Calculated properties

Compound & Symmetry & Case & Functional & Result \\
\hline
NaNi4Cd8 & I4/mmm & partner: Mg(0001), face: (1 1 0) & r2SCAN+rVV10 & work of adhesion to Mg(0001) by r2SCAN+rVV10 1.86 J/m²; wetting ratio with Mg(0001) by r2SCAN+rVV10 1.311 \\
NaBeSb & P63/mmc & - & r2SCAN+rVV10 & work of adhesion to Mg(0001) by r2SCAN+rVV10 0.34 J/m²; energy of the interface with Mg(0001) by r2SCAN+rVV10 0.92 J/m²; wetting ratio with Mg(0001) by r2SCAN+rVV10 0.238 \\
Sc2Hf3N4 & P-3m1 & partner: Mg(0001), face: (0 0 1) & r2SCAN+rVV10 & work of adhesion to Mg(0001) by r2SCAN+rVV10 3.09 J/m²; wetting ratio with Mg(0001) by r2SCAN+rVV10 2.185; energy of the interface with Mg(0001) by r2SCAN+rVV10 0.37 J/m² \\
β-SiB3 & - & partner: Mg(0001), face: (0 1 0) & r2SCAN+rVV10 & work of adhesion to Mg(0001) by r2SCAN+rVV10 1.45 J/m²; wetting ratio with Mg(0001) by r2SCAN+rVV10 1.02; energy of the interface with Mg(0001) by r2SCAN+rVV10 1.51 J/m² \\
Ni8SiP2 & Immm & partner: Mg(0001), face: (0 0 1) & r2SCAN+rVV10 & work of adhesion to Mg(0001) by r2SCAN+rVV10 2.40 J/m² \\
Li4Hg3Sb & I4/mmm & partner: Mg(0001), face: (1 0 0) & r2SCAN+rVV10 & work of adhesion to Mg(0001) by r2SCAN+rVV10 1.08 J/m²; wetting ratio with Mg(0001) by r2SCAN+rVV10 0.761; energy of the interface with Mg(0001) by r2SCAN+rVV10 0.19 J/m² \\
UCuAs2 & P4/nmm & - & r2SCAN+rVV10 & work of adhesion to Mg(0001) by r2SCAN+rVV10 2.00 J/m²; wetting ratio with Mg(0001) by r2SCAN+rVV10 1.409 \\
Hf2TcIn & Fm-3m & partner: Mg(0001) & r2SCAN+rVV10 & work of adhesion to Mg(0001) by r2SCAN+rVV10 1.71 J/m²; wetting ratio with Mg(0001) by r2SCAN+rVV10 1.209; energy of the interface with Mg(0001) by r2SCAN+rVV10 0.88 J/m² \\
CoBe3 & I4/mmm & - & r2SCAN+rVV10 & work of adhesion to Mg(0001) by r2SCAN+rVV10 2.79 J/m²; wetting ratio with Mg(0001) by r2SCAN+rVV10 1.972 \\
Er2OsAl3 & P63/mmc & partner: Mg(0001), face: (0 0 1) & r2SCAN+rVV10 & work of adhesion to Mg(0001) by r2SCAN+rVV10 2.20 J/m²; wetting ratio with Mg(0001) by r2SCAN+rVV10 1.554 \\